When perovskite (SrTiO3)_8 containing 4 Sr-site Ba and 4 Ti-site Zr (disorder modeled by one quasirandom supercell at zero stress) is calculated with GGA-PBEsol (remark: not checked against measurements), the energy of formation from the perovskites, 0.5 SrTiO3 + 0.5 BaZrO3 is 143.9 meV per formula unit.